crystal  system  theory  remark  result
the aqueous cleavage of the Al-P bond of Al(OH)2(H2O)-PH2 (a cluster model of AlP) by HCl  3 further explicit waters, etchant at 1 mol/L, its parts already together, a path on which the metal first binds the new group  DLPNO-CCSD(T)/CBS//B3LYP-D4 plus ωB97M-V/SMD solvation  this method missed its lab check; in ωB97M-V/SMD it lies below a neighboring minimum, so is no barrier from that side; includes the metal's uptake of water; the metal may hold too few waters  free energy of the third transition state (Al-P bond breaking) with respect to the isolated reactants at 25 °C -77.2 kJ mol⁻¹
wet-etch step in which HF in water breaks the Si-O bond of the SiO2 cluster model SiF3-OSi(OH)3  with 1 more explicit water and 1 M etchant, adduct-forming associative path  PBE0-D3(BJ)/SMD//B3LYP-D4  this method missed its lab check; no saddle was found, so a constrained structure stands in for it  free energy of the third transition state (Si-O bond breaking) with respect to the isolated reactants at 25 °C 40.6 kJ mol⁻¹
HF2⁻-mediated In–O bond scission in the In2O3 model cluster InF2(H2O)-OIn(OH)2(H2O) in water  3 additional explicit water molecules, 1 M etchant, pathway in which the metal first binds the incoming group  LC-ωPBE-D3(BJ)/SMD//B3LYP-D4  this method missed its lab check; in ωB97M-V/SMD it lies below a neighboring minimum, so is no barrier from that side; includes the metal's uptake of water; the metal may hold too few waters; forms with a further bridge, which can be much lower, were left out  Gibbs free energy of TS3 (2 H transfers) relative to the separated reactants at 25 °C -49.9 kJ mol⁻¹
Si nitride Si-N bond cleavage by OH⁻ (Si(OH)3-NHSiH3 cluster, aqueous phase)  extra explicit waters: 2, etchant: 1 M, mechanism: associative  ωB97M-V/SMD//B3LYP-D4  this method missed its lab check; in ωB97M-V/SMD it lies below a neighboring minimum, so is no barrier from that side  free energy of the third transition state (Si-N bond breaking with hydrogen transfer) with respect to the isolated reactants at 25 °C 24.4 kJ mol⁻¹
Si-H bond breaking by aqueous OH⁻ etchant on silicon (SiH(SiH3)(OH)-H cluster model)  extra explicit waters: 3, etchant: 1 M, mechanism: associative  ωB97M-V/C-PCM//B3LYP-D4  this method missed its lab check; in ωB97M-V/SMD it lies below a neighboring minimum, so is no barrier from that side  ΔG(separated reactants → H-transfer TS3) at 25 °C 10.9 kJ mol⁻¹
wet-etch step in which H3PO4 in water breaks the Ga-Sb bond of the GaSb cluster model Ga(OH)2(H2O)-SbH2  3 additional explicit water molecules, 1 M etchant, pathway in which the metal first binds the incoming group  PBE0-D3(BJ)/SMD//B3LYP-D4  this method missed its lab check; in ωB97M-V/SMD it lies below a neighboring minimum, so is no barrier from that side; the vibrations don't confirm a saddle; includes the metal's uptake of water; the metal may hold too few waters  free energy of the third transition state (Ga-Sb bond breaking) with respect to the isolated reactants at 25 °C 21.7 kJ mol⁻¹
Si-N bond-breaking reaction in wet etching of silicon nitride (modeled as a Si(NHSiH3)(OH)2-NHSiH3 cluster) by aqueous OH⁻ with N(CH3)4⁺  reactants plus 3 explicit H2O, preformed etchant complex conc. 1 M, associative mechanism  PBE0-D3(BJ)/SMD//B3LYP-D4  this method missed its lab check; in ωB97M-V/SMD it lies below a neighboring minimum, so is no barrier from that side  free energy of the third transition state (Si-N bond breaking with hydrogen transfer) with respect to the isolated reactants at 25 °C 32.7 kJ mol⁻¹